Computed values

* non-crystalline HfO2 with 6.7 surface OH groups per square nanometer, trimethylindium adsorbed on a full inhibitor layer of (dimethylamino)trimethylsilane (bound by SiMe3(NMe2) + H* → SiC3H9* + C2H7N; 2.5 per nm²), less one molecule per cell,, 1.19 nm² cell, gas at 10 Pa: transition-state theory on ωB97M-V//r2SCAN+rVV10 (remark: not checked against measurements; one patch of a glass that a learned potential made; with estimated vibrations) log10 θ_eq of the intact molecule at 250 °C, neglecting reactions -3.1
* bare TiN(100) surface, Mo(CO)6 adsorbed on a full inhibitor layer of thiophene (bound by thiophene → C4H3S* + ½ H2; 3.9 per nm²), 1.78 nm² cell, gas at 10 Pa: transition-state theory on r2SCAN+rVV10 (remark: not checked against measurements; its electronic state is in doubt; with estimated vibrations) log10 θ_eq of the intact molecule at 250 °C, neglecting reactions -7.4
* (110) face of tungsten with a half monolayer of atomic oxygen adsorbed in threefold hollow positions (2×1 periodicity), tricarbonyl(trimethylenemethane)ruthenium adsorbed on a full inhibitor layer of (dimethylamino)trimethylsilane (bound by SiMe3(NMe2) → SiC3H9* + C2H6N*; 1.2 per nm²), less one molecule per cell,, 1.70 nm² cell, gas at 10 Pa: transition-state theory on rev-vdW-DF2//r2SCAN+rVV10 (remark: not checked against measurements; with estimated vibrations) log10 θ_eq of the intact molecule at 250 °C, neglecting reactions -8.1
* non-crystalline SiO2 with 4.1 surface OH groups per square nanometer, bis(ethylcyclopentadienyl)ruthenium adsorbed on a full inhibitor layer of (dimethylamino)dimethyl(3,3,3-trifluoropropyl)silane (bound by SiMe2(C2H4CF3)(NMe2) + H* → SiC5H10F3* + C2H7N; 2.1 per nm²), 1.45 nm² cell, gas at 10 Pa: transition-state theory on rev-vdW-DF2//r2SCAN+rVV10 (remark: not checked against measurements; one patch of a glass that a learned potential made; the slab has a lower form; with estimated vibrations) log10 θ_eq of the intact molecule at 250 °C, neglecting reactions -8.7